melt-quenched amorphous InGaZnO4 (quench rate 270 K/ps), Ga atom (bonded to 4 O; 3.50 Å from the defect) at interstitial H (charge -1; as a hydroxyl; nearest metals Zn at 2.6 Å, Zn at 2.7 Å, Zn at 2.8 Å, In at 2.9 Å and In at 3.3 Å); r2SCAN meta-GGA (remark: not checked against measurements; a learned potential made the glass; metals trap two of the electrons, and in HSE06 such forms are almost never as stable as charge +1; includes a lasting rearrangement of the glass; without the cell's charged background, about 0.2 eV higher per unit of positive charge; with the core hole its sign may differ); initial-state ΔBE(Ga 1s) vs. the Ga mean in the defect-free film: 0.32 eV; initial-state Ga 1s core-level binding energy shift relative to the same atom in the defect-free structure: -0.05 eV
NH* on Si-terminated IrSi(011) (setting with b < a < c); rev-vdW-DF2; q_ads (Bader): -1.05 e; Δφ on adsorption at 1.57 nm² per adsorbate: 0.08 eV; highest-frequency harmonic mode of the adsorbate: 3339 cm^-1
amorphous In-Ga-Zn oxide (In:Ga:Zn = 3:2:1), O atom (bonded to 1 In and 2 Ga; 2.67 Å from the defect) at an O vacancy holding one H (charge -1; as H on metal; the missing O was bonded to 2 In and 2 Ga; nearest metals In at 2.0 Å, In at 2.3 Å, Ga at 2.3 Å, Ga at 2.3 Å and In at 2.9 Å); LAK on r2SCAN geometries (remark: such values missed their lab check; a learned potential made the glass; it may ionize in a larger cell; metals trap two of the electrons, and in HSE06 such forms are almost never as stable as charge +1; the sign means little, as η is near 1); ¹⁷O C_Q: -4.81 MHz
gaseous LaCl⁺, doublet, cation of: lanthanum monochloride; ωB97X-D3(BJ); ZPE correction: 0.024 eV; harmonic vibrational wavenumber: 392 cm^-1
gaseous Rh(OAc), name: (acetato)rhodium; ωB97M-V//ωB97X-D3(BJ) (remark: the singlet is spin-contaminated, so the true gap may differ much); singlet–triplet splitting ΔEST (singlet minus triplet, no ZPE): 0.18 eV
2H-AlN, C_Al, most favourable atomic arrangement for each defect charge; HSE06 hybrid DFT (remark: not checked against measurements); hydrostatic strain-induced shift in formation energy for charge state q = +1 at ΔV/V = -1.5%, with EF at the valence band maximum: -255 meV; hydrostatic strain-induced shift in formation energy for charge state q = +1 at ΔV/V = +1.5%, with EF at the valence band maximum: 247 meV; formation energy at -2% (001) biaxial strain relative to the unstrained crystal, charge state +1, Fermi level at the valence band maximum: -707 meV; formation energy at +2% (001) biaxial strain relative to the unstrained crystal, charge state +1, Fermi level at the valence band maximum: 662 meV; change in defect formation energy at -1% strain under uniaxial stress along [100] for charge state +1, most favorable orientation, Fermi level at the VBM: -127 meV; change in defect formation energy at +1% strain under uniaxial stress along [100] for charge state +1, most favorable orientation, Fermi level at the VBM: 124 meV
alpha-quartz SiO2, O_i, charge +1, spin 1/2, about C1 symmetry, nucleus: Si with 4 O at 1.58 to 1.77 Å, 2.65 Å from the atom with the most spin; HSE06 hybrid DFT (remark: the isotropic part lacks core polarization); ²⁹Si principal hyperfine coupling constant (smallest in magnitude): 11.2 MHz; ²⁹Si hyperfine parameter A2 (principal values ordered by magnitude): 12.9 MHz; ²⁹Si HF tensor principal value Aii (largest in magnitude): 13.6 MHz
WF6(ads) on surface-fluorinated wurtzite-structure ZnO(10-10) with 11.9 F per 100 Å², molecular adsorbate, areal density 0.75 nm⁻²; r2SCAN+rVV10 (remark: not checked against measurements; the surface is metastable, as it has a lower form; at best metastable, as a reacted form is lower in r2SCAN+rVV10; a bond of the surface opens); adsorption energy, negative when adsorption is favourable: -1.01 eV
clean (0001) facet of Ru, reaction HfI4 → HfI4* (between the inhibitors) at a full inhibitor layer of 3-hexyne (bound by hexyne → C6H9* + ½ H2; 3.2 per nm²), less one molecule per cell,, in-plane cell area 1.57 nm²; optB88-vdW//r2SCAN+rVV10 (remark: not checked against measurements; the inhibitors move aside, over an unknown barrier; the top may be a constrained point on the way into the layer); transition-state energy referenced to the reactants at infinite separation: -0.20 eV; energy barrier with respect to the adsorbed state: 0.47 eV
the gas-phase reaction CH3CHCHN(CH3)CH3 → HN(CH3)2 + CH3CCH; ωB97M-V//PBE0-D3(BJ) in PySCF (remark: not checked against measurements); 298 K enthalpy of reaction: 144.5 kJ/mol
antipolar orthorhombic (Pbca) HfO2 with Bi on 12.5% of the cation sites and compensating vacancies on 3.12% of the O sites, stress-free, one quasi-random Hf28Bi4O62 cell; DFT-LDA (remark: not checked against measurements); energy relative to the polar orthorhombic Pca2_1 phase: -3.0 meV per formula unit
rearranged form of bare monoclinic HfO2(001), after replacing 8.5 O per nm² by S, 1.05 nm² slab cell; r2SCAN+rVV10 (remark: a rebuilt layer, which a real surface needn't reach; from a provisional projection); mean ICOHP per S–Hf bond, added S with 2 Hf neighbours: -5.45 eV; mean S-Hf bond order (ICOBI) for added S bonded to 2 Hf: 1.02
TiN(100) (clean surface), reaction Ru(dmbd)(CO)3 → Ru(dmbd)(CO)2* + CO* (Ru(dmbd)(CO)3 = tricarbonyl(2,3-dimethylbutadiene)ruthenium) at a full inhibitor layer of aniline (bound by aniline → C6H6N* + ½ H2; 4.5 per nm²), less one molecule per cell,, 1.78 nm² surface unit cell, gas-phase pressure of 10 Pa; transition-state theory on optB88-vdW//r2SCAN+rVV10 (remark: not checked against measurements; with estimated vibrations); kB T² d ln k/dT for the reaction from the adsorbed state at 250 °C: 1.19 eV; log10[k(250 °C)/s⁻¹] for the adsorbed precursor state reacting: 1.6; log10 of the forward rate per site in s⁻¹ at 250 °C, ignoring the reverse reaction: -7.6
an adatom of W on free-standing monolayer 2H-WSe2; HSE06 hybrid DFT (remark: the same atoms are lower as another defect; such values missed their lab check); E(1+/2+) - E_VBM: -0.42 eV; E_CBM - E(1+/2+): 2.50 eV; CTL (+2/+1) w.r.t. vacuum: -5.90 eV; E(0/1+) - E_VBM: 0.54 eV; E_CBM - E(0/1+): 1.54 eV; CTL (+1/0) w.r.t. vacuum: -4.94 eV
a Si dangling bond (backed by three O) near the interface of SiO2 on Si0.75Ge0.25(001) strained to Si, 3.6 Å into the amorphous SiO2 from interface 2, total charge 0, reaction: Si• + HF → Si-F + H; LC-ωPBE (remark: one path at one site in one model; the released atom ends up bonded, not free; not checked against measurements); ETS − EIS: 1.08 eV
amorphous oxide with a metal composition of In:Ga:Zn = 2:1:3, O atom (neighbours Ga at 1.79 Å (which has 4 O), In at 2.15 Å (6 O), In at 2.16 Å (6 O); 3.67 Å from the defect) at an O vacancy (charge 0; the missing O was bonded to 1 In and 2 Zn; nearest metals In at 1.2 Å, Zn at 2.3 Å, Zn at 2.4 Å, In at 3.0 Å and Zn at 3.1 Å); r2SCAN meta-GGA (remark: such values missed their lab check; a learned potential made the glass; includes a lasting rearrangement of the glass); ¹⁷O C_Q: 4.21 MHz; electric-field-gradient (EFG) asymmetry η: 0.45
GeSi3 (space group P-4m2), Zr on Si's site, an ordered alloy, on the 2g site with 2 Si + 2 Ge neighbours at a mean 2.38 Å; r2SCAN meta-GGA (remark: may be far off, from a poor partition); QTAIM charge of the Zr atom with the defect in the 0 charge state: 1.43 e
polar orthorhombic (Pca21) ZrO2, (101) film at +3% biaxial strain; DFT (PBEsol) (remark: not checked against measurements); tr(ε^S)/3 (static, relative): 33.1; ε⊥ (static, normal to the film plane, fixed strain): 30.6; direction-averaged optical permittivity: 5.51; static dielectric constant for E ∥ a (long axis), clamped cell: 23.4; ε22^S (static): 37.1; low-frequency dielectric constant along [001], the polar axis, at constant strain: 38.6
Cl-substituted β-Si3N4(10-10) (3.0 N nm⁻² removed from the bare surface, 3 Cl added per N removed), 1.32 nm² slab cell; HSE06//r2SCAN+rVV10 (remark: a rebuilt layer, which a real surface needn't reach; this coverage is unstable against its neighbours, or a lower structure was missed); vacuum-referenced VBM of the slab's upper half: -7.65 eV; LUMO level of the upper half of the slab relative to vacuum: -2.32 eV
bare Cu(111), surface Cu atom (bonded to H and 9 Cu; 0.1 Å above the adsorbate-free surface's top heavy atom) beside intact adsorbed SiHMe3, coverage 1.14 per nm²; r2SCAN ΔSCF on r2SCAN+rVV10 geometries (remark: its lab check passed, but had no case like this); Cu 2p3/2 core-level binding energy relative to EF (calibrated against one experimental peak): 932.81 eV; Cu 2p3/2 relative binding energy (substrate line set to zero): 0.00 eV; Cu 2p3/2 initial-state shift vs. the substrate line: 0.01 eV; final-state contribution to the Cu 2p3/2 core-level shift relative to the substrate peak: -0.01 eV
amorphous In-Ga-Zn oxide (In:Ga:Zn = 4:2:3), O atom (bonded to 3 Ga at 1.88 to 1.92 Å), defect-free, quenched sample 4; HSE06 on r2SCAN geometries (remark: such values missed their lab check; a learned potential made the glass); ¹⁷O C_Q: 5.67 MHz
S adatom on freestanding monolayer 2H-MoS2 under 4% biaxial tensile strain; r2SCAN+rVV10 (remark: not checked against measurements); binding energy of the free neutral atom to the sheet (positive if bound): 2.09 eV
Ti-doped Pbcn HfO2 (3.12 cat.% Ti), zero stress, one Hf31TiO64 special quasirandom structure (SQS); HSE06 on r2SCAN+rVV10 geometries (remark: not checked against measurements); energy relative to the polar orthorhombic Pca2_1 phase: -14.5 meV per formula unit
the gas-phase dissociative electron attachment e⁻ + COS → CS⁻ + O; r2SCAN-D4//ωB97X-D3(BJ) (remark: not checked against measurements); thermochemical reaction threshold ΔE(0 K): 7.03 eV
gas-phase dissociation InF3(NHMe2) → InF3 + HNMe2; PBE0-D3(BJ)//ωB97X-D3(BJ) (remark: not checked against measurements); BDE(0 K): 1.63 eV
Hf(NH2)Cl3* fragmentation step giving HfCl3* + NH2* on a HfN(100) slab with an Hf/N mixed termination; harmonic transition-state theory on RPBE//rev-vdW-DF2 (remark: the program warned about an electronic state); log10 of the forward rate constant in s⁻¹ at 200 °C: -3.4; log10 of the forward rate constant in s⁻¹ at 300 °C: -0.5; log10 of the forward rate constant in s⁻¹ at 400 °C: 1.5; 300 °C reverse rate constant per site at unit coverages, log10(k/s⁻¹): 10.6
bond-breaking step that turns adsorbed CNH into adsorbed CN plus hydrogen adatom on Al/Sc-terminated Al3Sc(111); r2SCAN+rVV10//rev-vdW-DF2 (remark: the same calculation in rev-vdW-DF2 missed its lab check); activation energy from the adsorbed reactant: 1.13 eV
gas-phase dissociative electron attachment e⁻ + HfF2(NMe2) → HfF(NMe2)⁻ + F; CCSD(T)//ωB97X-D3(BJ) (remark: not checked against measurements); thermochemical reaction threshold ΔE(0 K): 6.32 eV
an isolated pair of neutral V and Cd atoms, lowest electronic state found; scalar-relativistic r2SCAN; energy gap between the two lowest electronic configurations found at 0.8 Å: 0.38 eV; energy gap between the two lowest electronic configurations found at 0.9 Å: 0.37 eV; energy gap between the two lowest electronic configurations found at 1 Å: 0.34 eV; energy gap between the two lowest electronic configurations found at 1.1 Å: 0.83 eV; energy gap between the two lowest electronic configurations found at 1.2 Å: 0.09 eV; energy gap between the two lowest electronic configurations found at 1.3 Å: 0.45 eV
reaction Rh(EtCp)(cod)(g) + 81/2 H2O2(g) → Rh(s) + 15 CO2(g) + 51 H2O(g), cod: 1,5-cyclooctadiene; rev-vdW-DF2 (remark: this method missed its lab check, putting depositions too far uphill); ΔE_elec of reaction: -124.59 eV; Gibbs free energy of reaction at 200 °C and 1 bar partial pressure of each gas: -141.56 eV; Gibbs free energy of reaction at 300 °C and 1 bar partial pressure of each gas: -144.91 eV; Gibbs free energy of reaction at 400 °C and 1 bar partial pressure of each gas: -148.17 eV
isolated Ru adatom at the A step of stepped Ni(111) (square microfacet); transition-state theory on RPBE (remark: the same calculation in r2SCAN+rVV10 missed its lab check on barriers); per-path rate constant for interlayer hopping down the step at 25 °C: 3.7 s⁻¹; per-path rate constant for interlayer hopping down the step at 100 °C: 800 s⁻¹; per-path rate constant for interlayer hopping down the step at 250 °C: 370000 s⁻¹; per-path rate constant for interlayer hopping down the step at 400 °C: 1.1e+07 s⁻¹
reaction cyclo[CH2CH2CH2CHCH]* → cyclo[CH2CH2CHCHCH]* + H* on Mo/Si-terminated tetragonal MoSi2(110); RPBE//rev-vdW-DF2; apparent activation energy relative to the gas-phase reactant: 0.87 eV